With PBE0-D3(BJ)/SMD//B3LYP-D4, we obtain for the H₃PO₄-assisted Si-O hydrolysis step in aqueous etching of SiO₂ (modeled by the SiF₃-OSi(OH)F₂ cluster) (3 additional explicit H₂O, etchant at 1 mol L⁻¹, associative reaction path) (remark: this method missed its lab check; in ωB97M-V/SMD it lies below a neighboring minimum, so is no barrier from that side) a Gibbs energy of the third transition state relative to the separated reactants (H transfer, 25 °C) of 27.7 kJ/mol.
Calculations on the oxygen vacancy with an added fluorine atom near the interface of orthorhombic Hf₀.₅Zr₀.₅O₂(100) deposited on amorphous Al₂O₃ (depth in a-Al₂O₃ = 0.7 Å, relative to interface 1) with DFT-r2SCAN (remark: one site in one model; not checked against measurements) yield a binding energy (positive if bound) relative to a free F atom (charge +1 before and after) of 7.09 eV and a binding energy (positive if bound) relative to a free F atom (Fermi level at the CBM of orthorhombic Hf0.5Zr0.5O2) of 6.68 eV.
With r2SCAN+rVV10, we obtain for NH₂ adsorbed on hydroxylated α-Al₂O₃(0001), with 5.1 terminal OH and 5.1 bridging OH per nm² (molecular adsorption, coverage 0.73 nm⁻²) (remark: at best metastable, as a reacted form is lower in r2SCAN+rVV10; a bond of the surface opens) a net Bader charge on the adsorbate of -0.04 e, a vacuum level shift on adsorption of -0.89 eV and a magnitude of the adsorbate's Hirshfeld spin moment of 0.88 μB.
With harmonic transition-state theory on r2SCAN+rVV10//rev-vdW-DF2, we obtain for the reaction CoCl2* → CoCl* + Cl* on Si-terminated CoSi2(111) precovered with 5.4 CH3 per nm² (1.12 nm² cell) (remark: the same calculation in rev-vdW-DF2 missed its lab check on clean surfaces' barriers; the surface itself rearranges; the layer rearranges into a lower form than its reference; the saddle has no imaginary mode on a rigid slab) a log10 of the forward rate constant in s⁻¹ (200 °C) of 6.6, a log10 of the forward rate constant in s⁻¹ (300 °C) of 7.6, a log10 of the forward rate constant in s⁻¹ (400 °C) of 8.4 and a log10 of the backward rate constant in s⁻¹ (300 °C, per site at unit coverages) of 5.7.
Calculations on the reaction GeH4 → GeH3* + H* (dissociative adsorption) on bare Co(0001) surface (surface supercell of 0.84 nm²) with RPBE//r2SCAN+rVV10 (remark: not checked against measurements) yield a reaction energy (from the separated reactants to the product) of -1.03 eV.
Calculations on the second intermediate in the aqueous cleavage of the Si-N bond of Si(NHSiH3)2F-NHSiH3 (a cluster model of silicon nitride) by water (helped by H3PO4) (3 further explicit waters, etchant at 1 mol/L, associative path; at this point: adduct) with ωB97M-V/SMD//B3LYP-D4 yield a Si-N Wiberg bond order (bond to the leaving group) of 0.52 and an intrinsic atomic orbital charge on the leaving N of -0.95 e.
With DFT-r2SCAN, we obtain for an O atom (bonded to 1 In and 2 Ga; 3.87 Å from the defect) at interstitial H (charge -1; as H on metal; nearest metals Ga at 1.5 Å, Ga at 2.7 Å, Ga at 2.9 Å, In at 3.2 Å and Ga at 3.3 Å) in non-crystalline In-Ga oxide of metal composition In:Ga = 1:5 (remark: not checked against measurements; a learned potential made the glass; usually not the lowest form at this charge; includes a lasting rearrangement of the glass; without the cell's charged background, about 0.2 eV higher per unit of positive charge; with the core hole its sign may differ) an initial-state O 1s binding-energy shift (relative to its element's mean in the defect-free film) of 0.10 eV and an initial-state O 1s binding-energy shift (relative to the same atom without the defect) of 0.09 eV.
With r2SCAN+rVV10, we obtain for the reaction NH2(g) + H* → NH3(g) (abstraction by a radical) at a surface Si atom on H-terminated 3C-SiC(001)-(2×1) (surface supercell of 1.52 nm²) (remark: an electron probably moves on adsorption; other bonds change too; the surface has already gained unpaired spins) a zero-point correction to the activation barrier (from the adsorbed state) of -0.24 eV and a zero-point correction to the adsorption energy before reaction of 0.27 eV.
With RPBE//rev-vdW-DF2, we obtain for the reaction Al(CH₃)₂Cl* → Al(CH₃)Cl* + CH₃* on Al/Rh-terminated RhAl(110) precovered with 7.9 CH₃ per nm² (A = 1.01 nm²) an energy of the transition state relative to the gas-phase reactant of 3.94 eV.
Calculations on the gas-phase dissociative ionization e⁻ + LaCp2H → LaCpH + Cp⁺ + 2 e⁻ with ωB97M-V//ωB97X-D3(BJ) (remark: not checked against measurements) yield a thermochemical threshold energy at 0 K of 12.78 eV.
With rev-vdW-DF2//r2SCAN+rVV10, we obtain for the reaction 1/2 H2(g) → H(surface) on initially bare bixbyite In2O3(111), after adsorbing 20.3 H per nm² (1.78 nm² cell) (remark: not checked against measurements; a rebuilt layer, which a real surface needn't reach; electrons probably enter the slab's conduction band, so it's sensitive to the cell and method) a mean reaction energy (from 13.5 per nm² up to this coverage) of 0.32 eV.
With PBEsol on r2SCAN geometries, we obtain for an extra Co atom in organosilicate glass (SiCOH) with CH2 as a quarter of its bridges (Fermi level at mid-gap) (remark: not checked against measurements; the glass is a bond-switching model) a most stable charge state of 1 e.
With HISS, we obtain for H_i in a-In-Al-Zn-O (In:Al:Zn = 3:1:2) (sample #6, 154 atoms) (remark: a learned potential made the glass; the activation energy is too high, to judge by measurements on In-Ga-Zn oxides) a long-range migration barrier from the deepest site (charge +1) of 1.22 eV.
Calculations on the reaction N2H4* → 2 NH2* on Rh(111) precovered with 1.3 hfac per nm² (1.57 nm² cell, hfac: hexafluoroacetylacetonate) with RPBE//rev-vdW-DF2 (remark: the clean surface's cell may differ in width) yield an energy of the transition state less that on the clean surface, both relative to the gas of -0.23 eV.
With r2SCAN+rVV10, we obtain for polar orthorhombic (Pca21) HfO2 with Si on 3.12% of the cation sites and Ce on 3.12% of the cation sites (stress-free, one quasi-random Hf30SiCeO64 cell) (remark: not checked against measurements) a lattice constant a of 5.250 Å, a lattice constant b of 5.015 Å and a lattice constant c of 5.047 Å.
Calculations on an O atom (bonded to 1 In and 2 Ga; 2.91 Å from the defect) at interstitial H (charge -1; as H on metal; nearest metals In at 1.7 Å, In at 2.3 Å, Ga at 3.0 Å, In at 3.1 Å and Ga at 3.1 Å) in non-crystalline In-Ga oxide of metal composition In:Ga = 1:2 with LAK on r2SCAN geometries (remark: such values missed their lab check; a learned potential made the glass; usually not the lowest form at this charge) yield a quadrupole coupling C_Q of ¹⁷O of 4.25 MHz.
Calculations on the AlN(10-10)-supported Nb_4 cluster (bare support) (minimum-energy configuration found, non-reacted with the surface) with rev-vdW-DF2 (remark: the same calculation in r2SCAN+rVV10 missed its lab check; the program warned about an electronic state; the flat form isn't level) yield a binding energy per atom against free atoms (positive if bound) of 5.61 eV.
Calculations on CaO:Ba (rock salt, 2 Ba_Ca in 16 f.u.) (one quasi-random cell, stress-free, space group Fmmm, pseudocubic axes a ≤ b ≤ c) with DFT (LDA) (remark: the same calculation in r2SCAN+rVV10 missed its lab check) yield a soft-mode frequency along a of 91 cm-1, a soft-mode frequency along b of 91 cm-1, a soft-mode frequency along c of 109 cm-1, a soft-mode share of the ionic permittivity along a of 0.18, a soft-mode share of the ionic permittivity along b of 0.18 and a soft-mode share of the ionic permittivity along c of 0.43.
With RPBE, we obtain for Ta self-diffusion along the Σ7 (321)[-111] symmetric tilt grain boundary in bcc Ta (remark: the same calculation in r2SCAN missed its lab check; metastable, as the host can rebuild around the defect) an activation energy including any defect formation (along [-111]) of 2.02 eV.
Calculations on a Ce atom occupying a Ge lattice site in cristobalite-like GeSe₂ (space group I-42d) with DD-RSH-CAM (remark: this charge state isn't settled) yield a distance from the Ce atom to its nearest neighbour, Se (charge +1) of 2.76 Å, a displacement of the Ce atom from the lattice site (charge +1) of 2.48 Å, a distance from the Ce atom to its nearest neighbour, Se (charge -1) of 2.80 Å, a displacement of the Ce atom from the lattice site (charge -1) of 1.06 Å, a distance from the Ce atom to its nearest neighbour, Se (charge -3) of 2.85 Å and a displacement of the Ce atom from the lattice site (charge -3) of 0.26 Å.
With ωB97M-V/SMD//B3LYP-D4, we obtain for the fourth transition state in the aqueous cleavage of the Si-N bond of Si(OSiH3)(NH2)2-NHSiH3 (a cluster model of silicon oxynitride) by two HF (3 further explicit waters, etchant at 1 mol/L, its parts already together, associative path; at this point: 2 H transfers) a Si-N Wiberg bond order (bond to the leaving group) of 0.66, an intrinsic atomic orbital charge on the central Si of 1.79 e and an intrinsic atomic orbital charge on the leaving N of -1.19 e.
With r2SCAN-D4//ωB97X-D3(BJ), we obtain for the gas-phase ligand exchange Pt(CH3)2(cod) + BCl3 → Pt(CH3)(cod)Cl + BCl2CH3 (cod: 1,5-cyclooctadiene) (remark: not checked against measurements; a far lower saddle may exist) an activation enthalpy at 298 K (from separated reactants, singlet path) of 22.2 kJ/mol.
With RPBE//rev-vdW-DF2, we obtain for Si atom on Ni-terminated δ-Ni₂Si(100) with axes b < a < c and a PF₃ precoverage of 2.9 nm⁻² (A = 1.05 nm²) (remark: the same calculation in rev-vdW-DF2 missed its lab check on clean surfaces; the surface itself rearranges) a change in adsorption energy from the clean surface (positive if weaker) of 0.28 eV.
With TASK on r2SCAN+rVV10 geometries, we obtain for a shorted FeCAP made of (001)-oriented Pca21 Hf₀.₅Zr₀.₅O₂ and (111)-oriented, tantalum-terminated TaN electrodes (8 cation planes thick, ordered alloy, rock-salt TaN strained to fit the film, abrupt single-domain model, polarization counted from cubic fluorite, with 1/2 O removed and 1/2 N added for each outermost cation at its top interface, polarized away from the top interface) (remark: not checked against measurements; an electrode reconstructed) an out-of-plane electric field in the film (negative if it opposes the polarization) of 3.3 MV/cm.